Computed values

[DFT-r2SCAN] tetragonal Sr2Ag4Zn3In [P-4m2, #115]: Ag 4d orbital occupancy per atom = 9.9, occupied Ag 4d band centre relative to EF = -5.15 eV, Zn 3d orbital occupancy per atom = 10, occupied Zn 3d band centre relative to EF = -7.51 eV, In 5s orbital occupancy per atom = 1.6, occupied In 5s band centre relative to EF = -5.46 eV
[DFT-r2SCAN] La6Rh2C [P21/c]: La 5d orbital occupancy per atom = 2.1, occupied La 5d band centre relative to EF = -1.69 eV, La 4f orbital occupancy per atom = 0.2, occupied La 4f band centre relative to EF = -1.68 eV, Rh 4d orbital occupancy per atom = 8.3, occupied Rh 4d band centre relative to EF = -2.55 eV
[DFT-r2SCAN] CuAu2Zn [P4/mmm]: colour parameter L* = 85, CIE 1976 a* coordinate = 10, b* = 12, chroma C* = 16
[r2SCAN+rVV10 shifted to the HSE06 gap] monoclinic Rb3LaSm2Te6 [C2/m, #12]: static refractive index n(0) = 2.46, electronic dielectric constant = 6.03, n(589 nm) = 2.76, static electronic birefringence = 0.157, 589 nm birefringence = 0.283, optical absorption edge at 1 μm⁻¹ (direct transitions only) = 2.72 eV